InTi [P4/mmm] / DFT (r2SCAN) / volume: 18.9 Å³ per atom
AlGaYAs3 [C2221] / DFT (PBEsol) / hole eff. mass (directional harmonic avg.): 1.037 m₀
CaCs2H2F2 [I4/mmm] / BEEF-vdW / volume: 24.3 Å³ per atom
TbNaO2 [I41/amd] / PBEsol+U / net spin moment: 1.50 Bohr magnetons per atom
Zn2BaGe2 [I4/mmm] / DFT (r2SCAN) / ρ0 × λ (∥ c): 47.70 10⁻¹⁶ Ω m²
RuCo2Ni2 [R-3m], +0.8% biaxial strain in the (0001) plane / DFT (PBEsol) (remark: without LO-TO splitting) / top zone-centre optical mode: 294 1/cm
AlB3P2Sb2 [Cmm2], at 3 GPa / DFT (r2SCAN) / longest P–neighbour distance in the first coordination sphere: 2.270 Å / volumetric strain: -2.723 %
BeZnS2 [P-4m2], -1.5% biaxial strain in the (001) plane / WC / ΔE vs. the undeformed cell: 3.149 meV per atom / mean in-plane stress (negative in compression): -1.954 GPa
In2NaCsSi2 [P4mm] / hybrid DFT (HSE06) / near-Fermi-level density of states (DOS, window half-width ≈ 0.2 eV): 0.126 states/eV per atom
Cd6SSe4Te [P3m1] / DFT (PBEsol) / enthalpy of formation: -0.53 eV/atom
Lu2Sr3O5Te [P4/mmm], same cell size and shape as Sr3Sc2O5Te / DFT (PBEsol) / E_onset (α = 10 μm⁻¹): 3.438 eV / reflectance R at λ = 589 nm: 18.38 % / RI at 589 nm: 2.501 / k (589 nm): 0.000 / RI at 193 nm: 1.962 / k (193 nm): 1.419
YAlO2S [P4mm] / SevenNet-l3i5+D3(BJ) (machine-learned potential) / isotropic shear modulus μ (Hill approximation): 67.98 GPa / E_Hill: 172.0 GPa / elastic stiffness c11: 245.4 GPa / elastic stiffness c12: 103.1 GPa / elastic stiffness c13: 66.55 GPa / elastic stiffness c33: 167.4 GPa
ZnMg4O5 [R-3m] / MACE-MPA-0 (machine-learned potential) / lowest optical phonon frequency at Γ (imaginary shown as negative): 102.8 1/cm
AgCl [P63/mmc] / DFT (r2SCAN) / lowest optical phonon frequency at Γ (imaginary shown as negative): -50.76 1/cm
AlAgSiO4 [I-4] / DFT (LDA) / hole eff. mass (directional harmonic avg.): 3.748 m₀
Ge6S5Se [P-3m1] / WC / computed E_gap: 0.00 eV
TiSi3C4 [Amm2], (001) plane strained biaxially by -1% / PET-OMat-S (machine-learned potential) / isotropic average of the lattice thermal conductivity tensor at room temperature: 107.2 W m⁻¹ K⁻¹ / isotopically pure lattice thermal conductivity κ_pure at room temperature, averaged over x, y and z: 117.8 W m⁻¹ K⁻¹
Sn2AlCuO6 [R3] / r²SCAN+rVV10 / volume: 10.8 Å³ per atom
Cs2TeCl2Br4 [I4/mmm], same cell size and shape as Rb2TeCl2Br4 / DFT (PBEsol) / ⟨dNN⟩: 2.876 Å / avg. NN distance at the Cs site (12 neighbors): 3.737 Å
SrSbAs [Cmcm], same cell size and shape as SrBiAs / hybrid DFT (HSE06) (remark: doubtful) / near-Fermi-level density of states (DOS, window half-width ≈ 0.2 eV): 0.344 states/eV per atom
Ga2FeTe4 [P-42m], -3.6% strain along the [001] axis, no transverse cell relaxation / HISS (remark: not the ground state) / computed E_gap: 1.24 eV
AgAlS2 [R-3m] / PET-OMat-S+D3(BJ) (machine-learned potential) / enthalpy of formation: -0.81 eV/atom
TlHGeF6 [P1] / DFT (PBEsol) / me*: 0.82 m₀
β-manganese monoboride, (100) plane strained biaxially by +2% / DFT (r2SCAN) / lowest optical phonon frequency at Γ (imaginary shown as negative): 242.6 1/cm
VHfTi2Ge2 [P-4m2] / DFT (PBEsol) / lowest optical phonon frequency at Γ (imaginary shown as negative): 110.4 1/cm
ReMoTiS6 [Cm], external pressure of 1.5 GPa / r²SCAN+rVV10 / volume: 17.5 Å³ per atom
Be2BaAs2 [I4/mmm] / mBEEF / volume: 19.8 Å³ per atom
AgCu3Al2 [P3m1] / EAM (force field) / bulk modulus K: 109 GPa
WTiB2 [Amm2] / DFT (r2SCAN) / crystallographic density Dx: 10.28 g/cm³ / ⟨dNN⟩: 2.082 Å / lattice constant a: 3.071 Å / b-axis lattice constant: 3.171 Å / c-axis lattice parameter: 8.408 Å / avg. NN distance at the W site (7 neighbors): 2.352 Å
TiZr2S5Se [Cm] / r²SCAN+rVV10 (remark: without LO-TO splitting) / top zone-centre optical mode: 343 1/cm
RbKCl2F2 [Cmcm] / HSE03 / bulk modulus K: 19 GPa
ZnMgNi3W [I4/mmm] / r²SCAN+rVV10 / enthalpy of formation: -0.09 eV/atom